loss of one H atom from adsorbed CH3CHCHC(CH3)O to the Mo(110) surface, leaving CH3CCHC(CH3)O* and H* by rev-vdW-DF2 → TS C···H distance (bond cleavage) 1.46 Å, TS imaginary mode frequency with a frozen slab (absolute value) 811 cm-1, net adsorbate charge at the transition state from Bader analysis -1.61 e, zero-point energy correction to the forward activation energy -0.10 eV
N DB with two Si back bonds near the Si3N4/GaN interfaces on the polar faces, 2.4 Å into the amorphous Si3N4 from interface 2, the N face, (000-1), of GaN against Si3N4, total charge 0, reaction: N-H + H′2 → N-H′ + HH′ by DFT-r2SCAN (remark: one path at one site in one model; an end point may not be fully relaxed; more than one step, with one saddle converged; the path dips below its start; not checked against measurements) → activation energy of the forward reaction 1.14 eV